Simulation summary

diffusion of the pair of substitutional Al and a vacancy on Ti sites along the Σ5 (310)[001] symmetric tilt grain boundary in rock-salt TiN
functional: RPBE
remark: not checked against measurements
ΔE_seg (reference: same defect in bulk TiN, negative = segregation favored): -0.19 eV